Computed values

Calculations on the (11-20) surface of Pt2PdGe4 (space group R-3m) (9.9 Å film) with r²SCAN yield a DOS within ~0.2 eV of EF of 0.393 states/eV per atom. With HSE, we obtain for orthorhombic Mg3WN3(001) surface (space group Cmcm) (film 4.4 angstroms in thickness) (remark: doubtful: it includes the strain energy of another functional's geometry) a surface energy σ of 0.99 J/m².